monoclinic hafnia, Au dopant on a Hf site (Au_Hf), spin-polarized, total moment 0 μB at charge state +1 and 1 μB at charge state 0, not the lowest-energy structure but a metastable one at charge state 0; DD-r²SCAN + one-dimensional multiphonon theory with HSE06 coupling (remark: one charge is never the lowest (negative U); the host also self-traps holes; such values missed their lab check badly, and real capture can be far faster); direct multiphonon capture cross-section at 300 K (hole capture at charge 0) 3.3e-18 cm²